Calculated properties

Q: What does r²SCAN give for tetragonal YPd$_3$Ga$_4$ [P4/mmm]?
A: The mean Bader atomic volume of yttrium is 16.6 Å3, the mean Bader atomic volume of palladium is 22.0 Å3 and the mean Bader atomic volume of gallium is 15.6 Å3.